HSE run on cristobalite-like germanium diselenide in No. 122, Au at the Ge position (Au_Ge) finished: distance from the Au atom to its nearest neighbour, Se (charge +2) = 2.44 Å, displacement of the Au atom from the lattice site (charge +2) = 1.80 Å, distance from the Au atom to its nearest neighbour, Se (charge +1) = 2.38 Å, displacement of the Au atom from the lattice site (charge +1) = 0.50 Å, distance from the Au atom to its nearest neighbour, Se (charge -1) = 2.49 Å, displacement of the Au atom from the lattice site (charge -1) = 0.03 Å